First-principles data

pyrite-type RuS<sub>2</sub> [Pa-3]
functional: PBEsol
lowest optical phonon at the zone centre (negative if imaginary): 178.8 cm⁻¹

HfO<sub>4</sub>Ti [Cmmm]
functional: PBEsol
lowest optical phonon at the zone centre (negative if imaginary): -157.4 cm⁻¹
mean electronic relative permittivity: 6.221
long-wavelength refractive index (mean over directions): 2.494
measured: HfO4Ti (orthorhombic, Pbcn): refractive index 2.2 (film, at 550 nm, annealed, XPS Hf:Ti 0.38:0.62)

Ba2PbTiO6 [Fm-3m]
functional: MACE-MPA-0 (machine-learned potential)
lowest optical phonon at the zone centre (negative if imaginary): 47.32 cm⁻¹

P<sub>2</sub>Se<sub>3</sub> [R-3m]
functional: PBE+D3
lowest optical phonon at the zone centre (negative if imaginary): 42.02 cm⁻¹

O1-NiO2 [P-3m1]
functional: r2SCAN+rVV10
lowest optical phonon at the zone centre (negative if imaginary): 533.5 cm⁻¹

CN<sub>3</sub>Ti<sub>4</sub> [Pmmm]
functional: LDA
lowest optical phonon at the zone centre (negative if imaginary): 191.7 cm⁻¹

tetragonal NbRu
functional: PBE
lowest optical phonon at the zone centre (negative if imaginary): 126.7 cm⁻¹

Al<sub>3</sub>Ga<sub>2</sub>N<sub>6</sub>Sc [Cm]
functional: PET-MAD-S 1.6 (machine-learned potential)
lowest optical phonon at the zone centre (negative if imaginary): 142.8 cm⁻¹

CuInPt [F-43m]
functional: PBE
lowest optical phonon at the zone centre (negative if imaginary): 115.5 cm⁻¹

InTe, sheet, on the lattice of InSe
functional: PBEsol
lowest optical phonon at the zone centre (negative if imaginary): 29.18 cm⁻¹

SeTaTe, two-dimensional (2D) nanosheet
functional: PBEsol
lowest optical phonon at the zone centre (negative if imaginary): -74.19 cm⁻¹

O<sub>4</sub>SiZr [Cmmm]
functional: revPBE
lowest optical phonon at the zone centre (negative if imaginary): 130.8 cm⁻¹